compound; case; theory; remark; result
low-cristobalite SiO2 (101) facet terminated by single silanols at 4.9/nm²; "C atom (in C11H24N3Zr; bonded to 3 H and N; one of 6 alike) of reacted ZrCp(NMe2)3 (turned into C11H24N3Zr (with H from the slab, on O)), θ = 0.61 nm⁻²"; r2SCAN ΔSCF on r2SCAN+rVV10 geometries; "its lab check passed, but had no case like this; other products may be lower"; C 1s binding energy (referenced to the vacuum level of the adsorbate-free surface, calibrated to one measured line) 291.10 eV
Ru(0001) fully covered with fcc-site H; "C atom (in C8H25N4Ti, which has no bond to the surface; bonded to 3 H and N; one of 8 alike) of reacted Ti(NMe2)4 (turned into C8H25N4Ti (with H from the slab, with no bond to the surface)), θ = 0.99 nm⁻²"; RPBE ΔSCF on r2SCAN+rVV10 geometries; "its lab check passed, but had no case like this; other products may be lower; the hole is probably overscreened in this small cell; a charge-transfer final state, so the main line may lie higher"; C 1s binding energy (referenced to the Fermi level, calibrated to one measured line) 286.78 eV
clean Si(100)-p(2×2) surface with asymmetric dimers; "C atom (in C3H8N; bonded to 2 H, N and C) of the adsorbed product of the step Hf(NEtMe)4 → Hf(NEtMe)3* + NEtMe*, θ = 0.85 nm⁻²"; PBEsol ΔSCF on r2SCAN+rVV10 geometries; "its lab check passed, but had no case like this; the product may have lower forms"; C 1s binding energy (referenced to the vacuum level of the adsorbate-free surface, calibrated to one measured line) 290.37 eV
β-Si3N4 (0001) facet functionalized with NH2 at 6.0/nm² and NH at 6.0/nm²; "C atom (bonded to 2 H, C and Ga; one of 3 alike) of intact adsorbed GaEt3, θ = 0.67 nm⁻²"; PBEsol ΔSCF on r2SCAN+rVV10 geometries; its lab check passed, but had no case like this; C 1s binding energy (referenced to the vacuum level of the adsorbate-free surface, calibrated to one measured line) 287.41 eV
bare amorphous InGaZnO4; C atom (bonded to 2 H, C and In, and to Zn of the surface) of intact adsorbed InEt3, coverage 0.86 per nm²; PBEsol ΔSCF on r2SCAN+rVV10 geometries; "its lab check passed, but had no case like this; one small patch, and a learned potential made the glass; at best metastable, as a reacted form is lower"; C 1s binding energy (referenced to the vacuum level of the adsorbate-free surface, calibrated to one measured line) 289.69 eV
hydroxylated α-Al2O3(0001), with 15.3 bridging OH per nm²; "C atom (in C9H24HfN3; bonded to 3 H and C; one of 3 alike) of the adsorbed product of the step O-H* + Hf(NEtMe)4 → O-Hf(NEtMe)3* + HNEtMe, coverage 0.73 per nm²"; r2SCAN ΔSCF on r2SCAN+rVV10 geometries; "its lab check passed, but had no case like this; the product may have lower forms"; C 1s binding energy (referenced to the vacuum level of the adsorbate-free surface, calibrated to one measured line) 288.68 eV
gaseous 1,3-cyclohexadiene (chd); "C atom (bonded to H and 2 C; C-C 1.34 to 1.50 Å; one of 2 alike), molecule in vacuo"; r2SCAN ΔSCF on r2SCAN+rVV10 geometries; -; "C 1s core-electron binding energy (CEBE) relative to vacuum after calibration to a single measured line 289.94 eV; C 1s binding energy shift relative to C bonded to 4 H in gas-phase CH4 -0.90 eV; C 1s CLS in the initial-state approximation, relative to C bonded to 4 H in an isolated CH4 molecule 0.59 eV; final-state contribution to the C 1s core-level shift relative to C bonded to 4 H in gas-phase CH4 -1.49 eV"
HfO2 (amorphous, 6.7 surface OH per nm²); "C atom (bonded to 3 H and In; one of 3 alike) of intact adsorbed InMe3, θ = 0.84 nm⁻²"; r2SCAN ΔSCF on r2SCAN+rVV10 geometries; "its lab check passed, but had no case like this; one small patch, and a learned potential made the glass"; C 1s binding energy (referenced to the vacuum level of the adsorbate-free surface, calibrated to one measured line) 287.27 eV
pristine Mo(110); "C atom (in C6H18N3Ti; bonded to 3 H and N; C-N 1.44 Å) of the adsorbed product of the step Ti(NMe2)4 → Ti(NMe2)3* + NMe2*, θ = 0.89 nm⁻²"; PBEsol ΔSCF on r2SCAN+rVV10 geometries; "its lab check passed, but had no case like this; the product may have lower forms; the hole is probably overscreened in this small cell"; C 1s binding energy (referenced to the Fermi level, calibrated to one measured line) 285.58 eV
bare CoSi2(111), ending in a Si-Co-Si trilayer; "C atom (bonded to 2 H, N and C; one of 4 alike) of intact adsorbed SiH2(NEt2)2, coverage 0.91 per nm²"; RPBE ΔSCF on r2SCAN+rVV10 geometries; "its lab check passed, but had no case like this; partly dissociated, with a bond stretched by over 18%; at best metastable, as a reacted form is lower"; C 1s binding energy (referenced to the Fermi level, calibrated to one measured line) 285.37 eV
TiN(100) (clean surface); "C atom (in C3H9Si; bonded to 3 H and Si; one of 3 alike) of the adsorbed product of the step SiMe3Cl → SiMe3* + Cl*, θ = 0.86 nm⁻²"; RPBE ΔSCF on r2SCAN+rVV10 geometries; "its lab check passed, but had no case like this; the product may have lower forms"; C 1s binding energy (referenced to the Fermi level, calibrated to one measured line) 285.15 eV
AlN(10-10) (clean surface); "C atom (in CH3; bonded to 3 H, and to Al of the surface) of reacted SiHMe3 (split into C2H7Si (on Al and N) and CH3 (on Al)), θ = 1.08 nm⁻²"; PBEsol ΔSCF on r2SCAN+rVV10 geometries; "its lab check passed, but had no case like this; other products may be lower"; C 1s binding energy (referenced to the vacuum level of the adsorbate-free surface, calibrated to one measured line) 288.08 eV
NiAl(110) (clean surface); "C atom (in CH3; bonded to 3 H, and to Al and 2 Ni of the surface) of reacted GaMe3 (split into C2H6Ga (on Ni) and CH3 (on Al and Ni)), θ = 1.08 nm⁻²"; r2SCAN ΔSCF on r2SCAN+rVV10 geometries; "its lab check passed, but had no case like this; other products may be lower"; C 1s binding energy (referenced to the Fermi level, calibrated to one measured line) 284.05 eV
pristine Rh(111); "C atom (in C2CoNO3; bonded to O and Co, and to Rh of the surface; one of 2 alike) of reacted Co(CO)3(NO) (split into C2CoNO3 (on Rh) and CO (on Rh)), θ = 1.01 nm⁻²"; r2SCAN ΔSCF on r2SCAN+rVV10 geometries; "its lab check passed, but had no case like this; other products may be lower"; C 1s binding energy (referenced to the Fermi level, calibrated to one measured line) 285.57 eV
bare Ir(111); "C atom (bonded to H and 2 C, and to Ir of the surface; one of 6 alike) of intact adsorbed benzene, coverage 0.98 per nm²"; PBEsol ΔSCF on r2SCAN+rVV10 geometries; its lab check passed, but had no case like this; C 1s binding energy (referenced to the Fermi level, calibrated to one measured line) 284.36 eV
H:Si0.5Ge0.5(100)-(2×1) with both atoms of every dimer singly H-terminated; "C atom (in CH3; bonded to 3 H, and to Si of the surface) of reacted AlMe3 (split into C2H6Al (on Ge) and CH3 (on Si)), θ = 0.82 nm⁻²"; r2SCAN ΔSCF on r2SCAN+rVV10 geometries; "its lab check passed, but had no case like this; one random arrangement of the alloy; other products may be lower"; C 1s binding energy (referenced to the vacuum level of the adsorbate-free surface, calibrated to one measured line) 288.84 eV